crystal  space group  system  theory  remark  result  measured
cuprite-type Ag2O(111)  -  10.9 Å slab  HSE  -  electron affinity χ 4.30 eV  -
Rb2KScH6(110)  Fm-3m  6.5 Å slab  GGA-PBE  -  geometric slab thickness excluding atomic radii 4.981 angstrom; shortest interatomic contact 1.946 angstrom  -
ordered ZnSe0.6Te0.4(100)  Imm2  8.2 Å slab  GGA-PBEsol  -  γ_surf 0.35 J m⁻²  -
GaBSb2(11-20)  R3m  6.0 Å slab  PET-OMAD-S (machine-learned potential)  -  γ_surf 0.47 J m⁻²  -
Fe3Ni2(100)  C2/m  17.4 Å slab  GGA-PBEsol  -  average DOS within approximately ±0.2 eV of the Fermi level 1.042 states/eV per atom; spin polarization around the Fermi energy -68.29 %; largest atomic spin magnetic moment 2.756 μ_B  -
SiO2  P213  neutral vacancy on the silicon sublattice (V_{Si}) (site 1 of 2), 24-atom host supercell, Si-rich regime  r²SCAN+rVV10  doubtful: it includes the strain energy of another functional's geometry  energy of formation 16.86 eV  -
2H-WTe2  P63/mmc  -  LDA (VWN)  -  hole conductivity effective mass (directional harmonic mean) 0.479 m0  -
Si2CGe  Pmm2  P substituting for Si (next to 2 C), 1 in 16  PET-MAD-S 1.6 (machine-learned potential)  -  substitutional energy 0.63 eV  -
ordered InSe0.5S0.5  -  sheet  revTPSS  -  calculated largest gap near E_F 2.027 eV; calculated HOMO-LUMO gap 2.027 eV  -
KAlF4  I-4m2  (100) surface, 7.3 Å film  GGA-PBEsol  -  electron affinity χ 2.51 eV  -
MgAg3(100)  I4/mmm  4.1 Å slab  GGA-PBE  doubtful  average DOS within approximately ±0.2 eV of the Fermi level 0.359 states/eV per atom  -
monoclinic ZrO2(001)  P21/c  10.4 Å slab  GGA-PBE  -  VBM depth below vacuum 7.01 eV  -
MgGeN2  P3m1  under +1.6% of biaxial strain in the (0001) plane (on the ordered crystal's own axes)  GGA-PBEsol  -  unit cell dimension a 3.260 angstrom; c-axis lattice parameter 5.326 angstrom  -
HfSiO4  F-43m  neutral Si-on-Hf antisite, 24-atom cell  GGA-PBE  -  avg. 1NN radial relaxation around the defect (+ outward, − inward) -0.258 angstrom; maximum host-atom displacement Δr_max 0.258 angstrom  -
GaInO3  R3  substitutional zinc impurity at the indium site (Zn_{In}) (3-fold site), with 12.5% zinc  GGA-PBEsol  -  unit cell dimension a 5.325 angstrom; c-axis lattice parameter 13.94 angstrom; average of the 3 shortest interatomic distances from the doping site 1.914 angstrom; relative change in mean atomic volume -1.426 %  -
MgIn  P4/mmm  (110) surface, 18.3 Å film  DFT-LDA  -  average DOS within approximately ±0.2 eV of the Fermi level 0.415 states/eV per atom  -
Hf3SnSe2S6  C2/m  sheet, 2-layer slab  r²SCAN+rVV10  -  electron affinity χ 6.33 eV  -
HgBa2CuO4  P4/mmm  neutral vacancy on the oxygen sublattice (V_{O}) (5-fold site), 32-atom supercell  r²SCAN  -  average DOS within approximately ±0.4 eV of the Fermi level 0.106 states/eV per atom  -
Mg5Zn3O8  P-1  neutral Mg-on-Zn antisite (site 1 of 2), 32-atom cell, from the pure elements  SevenNet-0 (machine-learned potential)  -  energy of formation -2.78 eV  -
MoTaTe4  P-6m2  Sb substituting for Mo, 1 in 4  DFT-LDA  doubtful: the cells may differ in a second way, such as a distortion that only some of them made, so their differences needn't come from the stated change  average DOS within approximately ±0.4 eV of the Fermi level 0.642 states/eV per atom  -
rock salt TlI(001)  -  10.7 Å slab  revPBE  -  γ_surf 0.03 J m⁻²  -
ZnSiN2  R3m  neutral vacancy on the nitrogen sublattice (V_{N}) (next to 3 Si and 1 Zn), biaxial ε_∥ = -1.2%, (0001) plane in the ordered lattice's basis, cell size 28 atoms  r²SCAN  -  total spin moment m_s of the cell 1 μ_B; largest atomic spin magnetic moment 0.110 μ_B  -
W3VS4Se4  P-6m2  substitutional iodine impurity at the selenium site (I_{Se}) (site 2 of 2), with 8.33% iodine  PBE+D3(BJ)  -  average DOS within approximately ±0.4 eV of the Fermi level 0.252 states/eV per atom; spin polarization around the Fermi energy -14.99 %; total spin moment m_s of the cell 1.541 μ_B; largest atomic spin magnetic moment 0.495 μ_B  -
CdHgZn3S5(11-20)  R3m  7.8 Å slab  rev-vdW-DF2  doubtful: it includes the strain energy of another functional's geometry  γ_surf 0.45 J m⁻²  -
CoNi2Al3(010)  Cmmm  12.3 Å slab  GGA-PBE  -  average DOS within approximately ±0.2 eV of the Fermi level 0.574 states/eV per atom; largest atomic spin magnetic moment 0.000 μ_B  -
MgScGaO4  R3m  neutral vacancy on the scandium sublattice (V_{Sc}), 28 atoms per supercell, pure elements as reference  DFT-LDA  doubtful: it includes the strain energy of another functional's geometry  energy of formation 14.56 eV  -
TiNiSi4  R-3m  -  vdW-DF-cx  -  average DOS within approximately ±0.2 eV of the Fermi level 0.343 states/eV per atom  -
θ-Al2O3(100)  -  17.4 Å slab  GGA-PBEsol  doubtful: it includes the strain energy of another functional's geometry  γ_surf 0.78 J m⁻²  Al2O3 (phase not stated): mean surface energy = 0.905 J/m² (polycrystal)
Na4H3F(110)  P4/mmm  7.2 Å slab  GGA-PBE  -  VBM depth below vacuum 4.30 eV  -
rock salt LiH(110)  -  18.3 Å slab  DFT-LDA  doubtful: it includes the strain energy of another functional's geometry  γ_surf 0.88 J m⁻²  -
Ti3Nb3Al2C4  P-3m1  substitutional hafnium impurity at the titanium site (Hf_{Ti}) (6-fold site), with 16.7% hafnium  WC  -  average DOS within approximately ±0.4 eV of the Fermi level 0.318 states/eV per atom  -
NiAs-type NiBi(10-10)  P63/mmc  7.1 Å slab  GGA-PBE  -  average DOS within approximately ±0.2 eV of the Fermi level 0.928 states/eV per atom  -